Computed values

1. HgAlBSnO6 (R3): LDA (remark: doubtful: it includes the strain energy of another functional's geometry) formation energy -2.0 eV/atom